Computed values

[PET-OMAD-S (machine-learned potential)] orthorhombic VTi2NbSi8 [Amm2, #38]: Hill shear modulus = 90.13 GPa, Young's modulus (Voigt–Reuss–Hill average) = 223.8 GPa
[PET-MAD-S 1.6 (machine-learned potential)] MgZn2O3 [Cmc21], +3% biaxial strain in the (001) plane, other dimensions held: E_strain = 19.74 meV atom⁻¹, mean in-plane stress σ∥ (positive = tensile) = 8.434 GPa